Calculated properties

crystal & functional & remark & activation enthalpy at 298 K (from separated reactants, singlet path) [kJ/mol] \\
\hline
the gas-phase protolysis Mo(N(CH3)2)4 + (CH3)2NNH2 → Mo(CH3N(CH3)NH)(N(CH3)2)3 + HN(CH3)2 & PW6B95-D3(BJ)//ωB97X-D3(BJ) & the same calculation in ωB97M-V missed its lab check on activation energies; part of the path wasn't followed, so the barrier may be higher & 61.2 \\